First-principles data

Crystal, Space group, System, observed, Theory, Remark, Result
Fe2CoNi, I-4m2, "+2.4% uniaxial strain along [110], other dimensions held", -, PBEsol, -, mean nearest-neighbor separation 2.451 Å; minimum distance from Co to its nearest neighbors 2.451 Å; longest Co bond length in the first coordination shell 2.513 Å
TaSi₄C₃Ge₂, P3m1, -, -, rVV10, -, mean atomic volume 14.7 Å³ per atom
Cd₂Mg₃Se₂Te₃, Cm, -, -, SevenNet-l3i5 (machine-learned potential), without LO-TO splitting, top zone-centre optical mode 261 cm-1
wurtzite ZnSe, P63mc, -, "ZnSe (zincblende, F-43m): bulk modulus 62 GPa (ultrasonic)", PBE+D3(BJ), -, bulk modulus 63 GPa
Ga₂ScInN₄, R3m, -, -, PBEsol, -, theoretical minimum vertical band gap 1.510 eV
Co₃Cd₄, C2/m, -, -, PBE, -, magnetic moment per atom 0.54 μB per atom
L12-ordered Fe₃Pd, -, ferromagnetic (111) sheets with alternating magnetization, -, PBEsol, -, electronic DOS in a window of about ±0.4 eV centered on the Fermi energy 1.631 states/eV per atom; maximum atom-resolved spin moment 2.118 Bohr magnetons; E − EFM (reference started ferromagnetic) 143.5 meV per Fe atom
MgF2, P3121, -, MgF2 (P42/mnm): band gap 12.0 eV, GW (G₀W₀@PBE), -, theoretical bandgap energy 11.23 eV
CdHgSe₂, P3m1, uniaxial strain ε = +0.75% along [11̄00], -, PBE, -, min. optical phonon freq. at Γ (imag. as negative) 27.92 cm-1
InGaY₂N₄, P4̄2m, -, -, SevenNet-l3i5+D3(BJ) (machine-learned potential), -, E_f -0.84 eV atom⁻¹
HfTiZr2O8, P-42m, +1.5% uniaxial strain along [001], -, PBEsol, -, theoretical bandgap energy 3.41 eV
Cd₃STe₂, I4̄m2, -, -, HSE06, -, theoretical bandgap energy 1.35 eV
Mg₃CdSnSiO₈, R3m, -, -, PBEsol, -, mean atomic volume 11.1 Å³ per atom
WMoGe₂Si₂, P4mm, -, -, SCAN, -, electronic DOS in a window of about ±0.2 eV centered on the Fermi energy 0.090 states/eV per atom
In₃As₂Sb, P2/m, -, -, r2SCAN+D3(BJ), doubtful: it includes the strain energy of another functional's geometry, E_f -0.10 eV atom⁻¹
Hf2ZrVO8, Cmmm, -3.6% biaxial strain in the (001) plane, -, HSE06, -, theoretical bandgap energy 2.84 eV